{"compound": "Mg2Rh5AlB2", "space_group": "P4/mbm, no. 127", "method": "r2SCAN meta-GGA", "imaginary part of the dielectric constant due to interband transitions at 3 eV": 9.9, "imaginary part of the dielectric constant due to interband transitions at 5 eV": 7.0}
{"compound": "Mo3B", "space_group": "Cmcm, no. 63", "method": "r2SCAN meta-GGA", "imaginary part of the dielectric constant due to interband transitions at 3 eV": 25, "imaginary part of the dielectric constant due to interband transitions at 5 eV": 14}
{"compound": "Ti3Co2Ga", "space_group": "P4/mmm, no. 123", "method": "r2SCAN meta-GGA", "imaginary part of the dielectric constant due to interband transitions at 0.5 eV": 57, "imaginary part of the dielectric constant due to interband transitions at 0.75 eV": 36, "imaginary part of the dielectric constant due to interband transitions at 1 eV": 22, "imaginary part of the dielectric constant due to interband transitions at 1.25 eV": 23, "imaginary part of the dielectric constant due to interband transitions at 1.5 eV": 22, "imaginary part of the dielectric constant due to interband transitions at 2 eV": 21}
{"compound": "SrAuZnGe2", "space_group": "I-4m2", "method": "r2SCAN meta-GGA", "imaginary part of the dielectric constant due to interband transitions at 3 eV": 17, "imaginary part of the dielectric constant due to interband transitions at 5 eV": 6.4}
{"compound": "LaYScMg", "space_group": "F-43m, no. 216", "method": "r2SCAN meta-GGA", "imaginary part of the dielectric constant due to interband transitions at 0.5 eV": 56, "imaginary part of the dielectric constant due to interband transitions at 0.75 eV": 40, "imaginary part of the dielectric constant due to interband transitions at 1 eV": 30, "imaginary part of the dielectric constant due to interband transitions at 1.25 eV": 34, "imaginary part of the dielectric constant due to interband transitions at 1.5 eV": 25, "imaginary part of the dielectric constant due to interband transitions at 2 eV": 21}
{"compound": "Ni3Ge2S2", "space_group": "R-3m, no. 166", "method": "r2SCAN meta-GGA", "imaginary part of the dielectric constant due to interband transitions at 3 eV": 15, "imaginary part of the dielectric constant due to interband transitions at 5 eV": 8.3}
{"compound": "HfTiCoNi", "space_group": "F-43m, no. 216", "method": "r2SCAN meta-GGA", "imaginary part of the dielectric constant due to interband transitions at 0.5 eV": 66, "imaginary part of the dielectric constant due to interband transitions at 0.75 eV": 47, "imaginary part of the dielectric constant due to interband transitions at 1 eV": 30, "imaginary part of the dielectric constant due to interband transitions at 1.25 eV": 23, "imaginary part of the dielectric constant due to interband transitions at 1.5 eV": 17, "imaginary part of the dielectric constant due to interband transitions at 2 eV": 14}
{"compound": "Sc5Bi", "space_group": "Cmmm, no. 65", "method": "r2SCAN meta-GGA", "imaginary part of the dielectric constant due to interband transitions at 3 eV": 13, "imaginary part of the dielectric constant due to interband transitions at 5 eV": 7.1}
{"compound": "Sc2MgCu2Au2Al", "space_group": "P-4m2, no. 115", "method": "r2SCAN meta-GGA", "imaginary part of the dielectric constant due to interband transitions at 3 eV": 9.0, "imaginary part of the dielectric constant due to interband transitions at 5 eV": 8.8}
{"compound": "YPd2Al", "space_group": "R-3m, no. 166", "method": "r2SCAN meta-GGA", "imaginary part of the dielectric constant due to interband transitions at 0.5 eV": 50, "imaginary part of the dielectric constant due to interband transitions at 0.75 eV": 20, "imaginary part of the dielectric constant due to interband transitions at 1 eV": 10, "imaginary part of the dielectric constant due to interband transitions at 1.25 eV": 7.6, "imaginary part of the dielectric constant due to interband transitions at 1.5 eV": 8.4, "imaginary part of the dielectric constant due to interband transitions at 2 eV": 9.4}
{"compound": "Ti2Te3Se", "space_group": "Pm, no. 6", "method": "r2SCAN+rVV10", "imaginary part of the dielectric constant due to interband transitions at 0.5 eV": 9.0, "imaginary part of the dielectric constant due to interband transitions at 0.75 eV": 27, "imaginary part of the dielectric constant due to interband transitions at 1 eV": 26, "imaginary part of the dielectric constant due to interband transitions at 1.25 eV": 26, "imaginary part of the dielectric constant due to interband transitions at 1.5 eV": 13, "imaginary part of the dielectric constant due to interband transitions at 2 eV": 7.3}
{"compound": "ZnIn5S8", "space_group": "F-43m, no. 216", "method": "r2SCAN meta-GGA", "imaginary part of the dielectric constant due to interband transitions at 3 eV": 0.93, "imaginary part of the dielectric constant due to interband transitions at 5 eV": 7.6}
{"compound": "Hf4Ni4Si7", "space_group": "I4/mmm", "method": "r2SCAN meta-GGA", "imaginary part of the dielectric constant due to interband transitions at 3 eV": 15, "imaginary part of the dielectric constant due to interband transitions at 5 eV": 14}
{"compound": "La5PdGe2", "space_group": "Pbam, no. 55", "method": "r2SCAN meta-GGA", "imaginary part of the dielectric constant due to interband transitions at 3 eV": 11, "imaginary part of the dielectric constant due to interband transitions at 5 eV": 8.7}
{"compound": "La2RhAgAu", "space_group": "P21/m", "method": "r2SCAN meta-GGA", "imaginary part of the dielectric constant due to interband transitions at 0.5 eV": 70, "imaginary part of the dielectric constant due to interband transitions at 0.75 eV": 46, "imaginary part of the dielectric constant due to interband transitions at 1 eV": 32, "imaginary part of the dielectric constant due to interband transitions at 1.25 eV": 22, "imaginary part of the dielectric constant due to interband transitions at 1.5 eV": 22, "imaginary part of the dielectric constant due to interband transitions at 2 eV": 15}
{"compound": "V12MoGe3", "space_group": "Pmmm, no. 47", "method": "r2SCAN meta-GGA", "imaginary part of the dielectric constant due to interband transitions at 3 eV": 21, "imaginary part of the dielectric constant due to interband transitions at 5 eV": 10}